{"formula": "bare AlN(10-10) surface", "case": "etch step *AlCl2 + Cl2(g) → *AlCl2-Cl + Cl (on 1 Al and 1 N), where Cl is shared with Al (Cl2 splitting its Cl-Cl bond; once the site has reacted with 2 Cl2), 0.93 nm² slab cell", "xc": "r2SCAN+rVV10", "remark": "the saddle covers only a later part of the step", "Bader charge of the reacting Al atom at the transition state [e]": 2.49, "Bader charge of the reacting N atom at the transition state [e]": -1.61}
{"formula": "(101) face of alpha-cristobalite SiO2 carrying 4.9 hydroxyls per square nanometre as single silanols", "case": "C atom (in C3H9O4Si; bonded to 3 H and O; one of 2 alike) of the adsorbed product of the step O-SiMe2(OMe)* + O3 → O-SiMe(OMe)(OOOMe)* (earlier: SiMe2(OMe)2 binds at O-H and loses OMe as MeOH), surface coverage 0.61 nm⁻²", "xc": "HSE06 ΔSCF on r2SCAN+rVV10 geometries", "remark": "its lab check passed, but had no case like this; the product may have lower forms", "core-level C 1s binding energy (from the vacuum level of the adsorbate-free surface, calibrated to one measured line) [eV]": 292.27}
{"formula": "surface reaction Si3H8* → SiH3SiH2SiH2* + H* on silicon-terminated tetragonal MoSi2(112) precovered with 9.7 CO/nm²", "case": "slab cell with a surface area of 1.24 nm²", "xc": "harmonic transition-state theory on rev-vdW-DF2", "remark": "this method missed its lab check on clean surfaces' barriers; the layer has a lower arrangement that the search missed; the surface itself rearranges; counts from the reactant's rearranged layer; the top may be too high, as its layer is in a higher form than the reactant's; may include a further rebuilding of the surface; any barrier to entering the layer is left out", "log10 of the reaction probability per collision from the gas (300 °C, if the layer doesn't block it)": -15.7}
{"formula": "NbAl3", "sg": "I4/mmm, tetragonal", "case": "TiAl3-type (D022) structure, pulled in tension along [001] under a constant hydrostatic pressure of 4 GPa, other stresses allowed to relax, with stress and strain zeroed at the pressurized state", "xc": "RPBE", "true tensile stress (at 1% tensile strain) [GPa]": 2.65, "true tensile stress (at 2.5% tensile strain) [GPa]": 6.46, "true tensile stress (at 5% tensile strain) [GPa]": 12.3, "true tensile stress (at 7.5% tensile strain) [GPa]": 17.4, "true tensile stress (at 10% tensile strain) [GPa]": 21.7, "true tensile stress (at 12.5% tensile strain) [GPa]": 25.2}
{"formula": "hydrogen-passivated silicon (001) 2×1 surface at −1.5% strain parallel to the surface", "case": "neutral Bi atom on Si's site, in-plane supercell area 2.29 nm²", "xc": "HSE06-D3(BJ)//r2SCAN+rVV10", "remark": "r2SCAN+rVV10 missed its lab check; its electronic state is in doubt", "segregation energy from the ninth atomic layer to the top atomic layer, with that site's H gone to the gas as ½ H2 (negative if favourable) [eV]": -1.76}
{"formula": "surface reaction TaF5* → TaF4* + F* on aluminum-terminated Al3Ta(110) precovered with 3.6 CH3CH(CH2)CH3/nm²", "case": "slab cell with a surface area of 1.4 nm²", "xc": "r2SCAN+rVV10//rev-vdW-DF2", "remark": "the same calculation in rev-vdW-DF2 missed its lab check on clean surfaces' barriers; the layer rearranges into a higher form than its reference, and a lower one may exist; any barrier to entering the layer is left out", "energy of the transition state relative to the gas-phase reactant [eV]": -1.55}
{"formula": "one Pb atom on free-standing graphene with a divacancy whose 4 rim atoms are replaced by O", "xc": "r2SCAN+rVV10", "remark": "this method missed its lab check; the highest hop lies on one face, not in the crossing", "energy relative to the free atom (at the transition state for passing through) [eV]": 1.11, "energy relative to bulk Pb (at the transition state for passing through) [eV]": 4.21, "energy relative to an adatom on the pristine sheet (at the transition state for passing through) [eV]": 1.58}
{"formula": "wurtzite GaN", "case": "B_{Ga}-Mn_{Ga} pair, charge +1, spin 3/2, about C1 symmetry, nucleus: Ga with 4 N at 1.93 to 2.01 Å, 3.17 Å from the atom with the most spin", "xc": "hybrid DFT (HSE06)", "quadrupole coupling eQVzz/h of ⁶⁹Ga [MHz]": 22.7, "field-gradient asymmetry η": 0.04, "net spin on the atom (in its Voronoi cell) [electrons]": 0.006, "net s spin on the atom (in its PAW sphere) [electrons]": 0.003, "net p spin on the atom (in its PAW sphere) [electrons]": 0.004, "net d spin on the atom (in its PAW sphere) [electrons]": -0.001}
{"formula": "orthorhombic Pmc2₁ MgZnO2 with H at 1.3×10²¹ cm⁻³ on 3.12% of O sites", "case": "ordered alloy, periodic array of neutral dopants, site beside 2 Mg and 2 Zn, at the undoped r2SCAN lattice, site symmetry m, no spin-orbit coupling", "xc": "HSE06 on r2SCAN geometries", "remark": "not checked against measurements; another form is close in energy, and other methods may prefer it", "Fermi level above the conduction band edge (undoped host with as many electrons in rigid bands) [eV]": 1.103, "density of states at the Fermi level (undoped host with as many electrons in rigid bands) [per eV per cm³]": 2.2e+21}
{"formula": "Al_Hf near the a-HfO2/a-SiO2 interface", "case": "interface 2, depth 0.2 Å into a-HfO2, 7 oxygen neighbors", "xc": "hybrid DFT (HSE06)", "remark": "one site in one model; the glass itself may hold the carrier; not converged with the cell's size; this method missed its lab check", "vertical level above valence band of amorphous HfO2 (charge 0 to -1) [eV]": 2.95, "relaxation energy after the vertical transition (charge 0 to -1) [eV]": 2.14, "mass-weighted displacement ΔQ between the charge states (0/-1) [amu^½ Å]": 7.6}
{"formula": "2-atom Nb cluster on hydroxylated monoclinic HfO2(-111), with 2.3 terminal OH and 2.3 bridging OH per nm²", "case": "most favorable adsorption geometry found, cluster unreacted with the surface", "xc": "HSE06+D3(BJ)//r2SCAN+rVV10", "remark": "the same calculation in r2SCAN+rVV10 missed its lab check; rests on an intact structure that is metastable against reacting with the surface", "binding energy per atom against isolated adatoms (positive if bound) [eV]": 0.97, "energy to detach one atom as an isolated adatom [eV]": 1.93, "binding energy per atom against free atoms (positive if bound) [eV]": 3.76}
{"formula": "α-Al2O3", "sg": "R-3c, rhombohedral", "case": "C_{O}-Zn_{Al} pair, charge state +2, C1 symmetry", "xc": "RPBE at r2SCAN's lattice", "mean distance from C to 2 O neighbours (for the defect's C) [Å]": 1.438}
{"formula": "reaction HfCp2* → Hf(cyclo[CCHCHCHCH])(Cp)* + H* on Si-terminated HfSi(210) (axes b < c < a)", "xc": "RPBE//rev-vdW-DF2", "remark": "this method puts whole depositions too far uphill", "reaction energy (each species adsorbed separately) [eV]": -0.21}
{"formula": "F interstitial in amorphous In-Ga-Zn-O (In:Ga:Zn = 2:1:2)", "case": "site where it relaxes to a fluoride ion in the -1 charge state, F coordinated to two Zn (1.94, 2.15 Å) and one In (2.36 Å), Fermi level at the CBM, referenced to ½F2", "xc": "HSE06 (relaxed in HSE06)", "remark": "a learned potential made the glass; not checked against measurements; one site in one model; includes a lasting rearrangement of the glass", "formation energy (charge -1) [eV]": -3.28}
{"formula": "reaction Al(CH3CH(CH2)CH3)(iPr-amd)* → Al(CH3CH(CH2)CH3)* + iPr-amd* on Al-terminated Ni2Al3(10-11)", "case": "iPr-amd: N,N'-diisopropylacetamidinate", "xc": "rev-vdW-DF2", "Al-N distance in the transition state (breaking bond) [Å]": 2.78, "magnitude of the transition state's imaginary frequency (rigid slab) [cm-1]": 54, "net Bader charge on the adsorbate in the transition state [e]": -1.31, "zero-point correction to the forward barrier [eV]": 0.02}
{"formula": "V_N near the Al2SiO5/GaN(0001) interface", "case": "3.5 Å inside GaN from its N-polar (000-1) interface with Al2SiO5 (interface 2), bonded to 4 Ga", "xc": "hybrid DFT (HSE06)", "remark": "one site in one model; not converged with the cell's size; an unsure charge correction; this method missed its lab check", "transition level above valence band of GaN (+3/+1) [eV]": 1.27, "transition level below conduction band of GaN (+3/+1) [eV]": 1.94, "transition level above valence band of amorphous Al2SiO5 (+3/+1) [eV]": 2.22, "transition level below conduction band of amorphous Al2SiO5 (+3/+1) [eV]": 3.50}
{"formula": "ZnInGaO4", "sg": "R3m", "case": "Pb on Ga's site, ordered model, charge +1, no free-carrier scattering, 1e20 defects/cm³", "xc": "HSE06 (partly with r2SCAN force constants) + T-matrix and Boltzmann transport", "remark": "the same calculation in r2SCAN missed its lab check on dopants that give free carriers; the defect's scattering is probably a little low; the real, disordered material conducts heat much less well", "mean phonon-defect scattering rate from the force-constant change alone (0.5 THz) [ns⁻¹]": 0.0053, "mean phonon-defect scattering rate from the force-constant change alone (1 THz) [ns⁻¹]": 0.082, "mean phonon-defect scattering rate from the force-constant change alone (1.5 THz) [ns⁻¹]": 0.46, "mean phonon-defect scattering rate from the force-constant change alone (2 THz) [ns⁻¹]": 2.2, "mean phonon-defect scattering rate from the force-constant change alone (3 THz) [ns⁻¹]": 28, "mean phonon-defect scattering rate from the force-constant change alone (4 THz) [ns⁻¹]": 27}
{"formula": "a-In–Ga–Zn–O with cation ratio In:Ga:Zn = 1:4:1", "case": "Ga atom (bonded to 4 O; 2.78 Å from the defect) at an O vacancy holding one H (charge -1; as H on metal; the missing O was bonded to 1 In, 2 Ga and 1 Zn; nearest metals Zn at 2.1 Å, In at 2.2 Å, Ga at 2.2 Å, Ga at 2.8 Å and Zn at 3.1 Å)", "xc": "HSE06 on r2SCAN geometries", "remark": "such values missed their lab check; a learned potential made the glass; it may ionize in a larger cell; metals trap two of the electrons, and in HSE06 such forms are almost never as stable as charge +1", "quadrupole coupling C_Q of ⁷¹Ga [MHz]": 18.5}
{"formula": "Zr2Al2O7 (amorphous)", "case": "reaction Zr-O + HCl → Zr-Cl + H-O of one molecule with one Zr-O bond, single 2.06 Å bond chosen for low E_TS, 7 O around the attacked Zr, 1 Al and 2 Zr around the leaving O, whose other bonds make 101° and 137° with this one", "xc": "PBE0-D3(BJ) on r2SCAN+rVV10 geometries", "remark": "a learned potential made the glass; the molecule falls apart with no barrier; the attacked bond doesn't fully break", "calculated gap of the cell at Γ (in the product) [eV]": 5.83}
{"formula": "bare Ta(110)", "case": "ordered monolayer of the carboxylic acid C7H6O2 (R-COOH → RCOO* + ½ H2, R = phenyl), 3.72 molecules per nm², 2 per cell", "xc": "rev-vdW-DF2", "remark": "this kind of calculation missed its lab check; such changes were mostly too negative; a carboxylate has bent over, and binds through its carbon too", "change in work function on coating [eV]": -1.29}
{"formula": "gaseous Si(GeH3)(OMe)3", "case": "name: (germyl)trimethoxysilane", "xc": "binary-encounter-Bethe (BEB) theory on G0W0 levels//ωB97X-D3(BJ)", "remark": "this method missed its lab check", "peak total electron-impact ionization cross section [Å²]": 21.6}
{"formula": "Ge(111), with one H on each top Ge atom", "case": "etch step (*Ge)SiCl3 + H2O(g) → *GeH + SiCl3(OH)(g) (H2O breaking the last Si-Ge back bond), 1.25 nm² cell", "xc": "transition-state theory on r2SCAN+rVV10", "remark": "this method missed its lab check on barriers", "log10 of the rate of crossing the barrier in s⁻¹ (from the gas at 1 Torr, per free site, 25 °C)": -20.6, "log10 of the rate of crossing the barrier in s⁻¹ (from the gas at 1 Torr, per free site, 250 °C)": -10.9, "log10 of the rate of crossing the barrier in s⁻¹ (from the gas at 1 Torr, per free site, 600 °C)": -5.6, "log10 of the rate constant of crossing the barrier in s⁻¹ (from the adsorbed state, 25 °C)": -15.4, "log10 of the rate constant of crossing the barrier in s⁻¹ (from the adsorbed state, 250 °C)": -4.6}
{"formula": "zinc-blende GaP", "sg": "F-43m", "case": "Pt on Ga's site, net spin 1 μB at charge -2 and 0 μB at charge -3", "xc": "DD-r2SCAN", "transition level above valence band (-2/-3) [eV]": 2.10, "transition level below conduction band (-2/-3) [eV]": 0.26}
{"formula": "GeSe (amorphous)", "case": "reaction Ge-Ge + H2S → Ge-SH + H-Ge of one molecule with one Ge-Ge bond, search over bonds of this kind, lowest result", "xc": "rev-vdW-DF2 on r2SCAN+rVV10 geometries", "remark": "the same calculation in r2SCAN+rVV10 missed its lab check on reaction energies; a learned potential made the glass", "reaction energy (from the free gas and the empty glass, negative if favourable) [eV]": 0.49}
{"formula": "bare (110) surface of In0.5Ga0.5As", "case": "etch step *Ga + *AsH2 + HF(g) → *Ga-F + AsH3(g) (HF turning AsH2 into AsH3, with its F going to Ga; once the site has reacted with 2 HF), A_cell = 1.46 nm²", "xc": "rev-vdW-DF2//r2SCAN+rVV10", "remark": "not checked against measurements; a better way to the gas may need less; the alloy is an ordered stand-in", "desorption energy of the gaseous product [eV]": 0.66}
{"formula": "ordered Hf0.5Zr0.5O2", "sg": "Pc, monoclinic", "case": "Ta_{Hf}, polar orthorhombic phase, Hf and Zr in alternate (001) planes, charge -1, spin 1, about C1 symmetry, nucleus: O with 1 Hf at 2.02 Å, 1 Zr at 2.08 Å and 1 Ta at 2.17 Å, 2.17 Å from the atom with the most spin", "xc": "PBEsol on HSE06 geometries", "isotropic ¹⁷O hyperfine coupling a [MHz]": 0.02, "axial ¹⁷O hyperfine coupling b (A∥ = a + 2b) [MHz]": 1.22, "quadrupole coupling eQVzz/h of ¹⁷O [MHz]": 1.65, "net spin on the atom (in its Voronoi cell) [electrons]": 0.066}
{"formula": "Mn solute at the Σ11 (332)/[1-10] symmetrical tilt grain boundary of bcc Mo", "case": "replacing Mo at the most compressed boundary site, coverage of one solute atom per 0.93 nm²", "xc": "DFT (r2SCAN)", "remark": "this method missed its lab check", "segregation energy from a substitutional site in bulk Mo (negative if bound) [eV]": 0.24}
{"formula": "La-doped ferroelectric HfO2 (Pca21, 12.5% cation substitution, 3.12% of O sites vacant for charge compensation) with dopants filling adjacent (001) cation planes one after another", "case": "no applied stress, Hf28La4O62 model cell, single-domain crystal, axis convention: 1 the longest axis, 3 parallel to P on the fluorite-referenced branch", "xc": "DFT-PBEsol", "remark": "not checked against measurements; the polar phase is strongly distorted", "elastic constant C44 [GPa]": 70, "elastic constant C55 [GPa]": 65, "elastic constant C66 [GPa]": 87}
{"formula": "Cu", "sg": "Fm-3m, cubic", "case": "solute Co on the (100) surface, unreconstructed vicinal (9 -1 1) surface, steps along [011], terrace width 11.4 Å, one Co per 7.6 Å of step length, Co substituting for a step-edge Cu atom", "xc": "DFT-PBEsol", "height above the unrelaxed step edge [Å]": -0.16, "offset from the unrelaxed step edge towards the lower terrace [Å]": -0.09, "shortest Co-Cu distance [Å]": 2.40}
{"formula": "4H-SiC", "sg": "P6_3mc, hexagonal", "case": "Mg_{Si}-Ti_{Si} pair, 4H polytype, charge -1, C1 symmetry, local vibrational mode: the 2nd highest of 4, mostly of atoms other than the defect's Mg, in a phonon gap", "xc": "DFT (r2SCAN)", "share of the mode's kinetic energy (on a C 2.07 Å from the defect's Mg)": 0.55, "share of the mode's kinetic energy (on the defect's Mg)": 0.07}
{"formula": "β-Si3N4(0001) functionalized with 6.0 NH2 and 6.0 NH per square nanometer", "case": "reaction N-H* + Al(NMe2)3 → N-Al(NMe2)2* + HNMe2 (first ligand exchange), A_cell = 1.50 nm²", "xc": "r2SCAN+rVV10", "H-N distance at the transition state (a bond that the reaction forms) [Å]": 1.36, "Al-N distance at the transition state (a bond that the reaction forms) [Å]": 1.95, "N-H distance at the transition state (a bond that the reaction breaks) [Å]": 1.30, "Al-N distance at the transition state (a bond that the reaction breaks) [Å]": 1.95, "lower bound on the transition state's imaginary frequency [cm-1]": 1285}
{"formula": "rutile SnO2", "sg": "P42/mnm", "case": "Co on Sn's site, in its lowest form at each charge", "xc": "DD-r2SCAN", "remark": "the spin is unsure; the supercell may bias an open shell's anisotropy; not checked against measurements", "slope of the formation energy with tensile biaxial strain in the (001) plane (charge +1, Fermi level at the valence band top) [meV/%]": 169, "slope of the formation energy with tensile strain under uniaxial stress along [100] (charge +1, Fermi level at the valence band top) [meV/%]": 34}